1. gas-phase abstraction Co(Me-amd)2 + OH → Co(CH3NC(CH3)NCH2)(Me-amd) + H2O, Me-amd: N,N'-dimethylacetamidinate: ωB97X-D3(BJ) (remark: spin-contaminated) S(products) − S(reactants) at 298 K and 1 bar 5.2 J/(mol K), ΔZPE_rxn 1.4 kJ mol⁻¹
2. the gas-phase oxidative addition Rh(acac) + Cl2 → Rh(acac)Cl2, acac: acetylacetonate: ωB97X-D3(BJ) (remark: a ground state's spin is unsure) S(products) − S(reactants) at 298 K and 1 bar -151.4 J/(mol K), ΔZPE_rxn 5.7 kJ mol⁻¹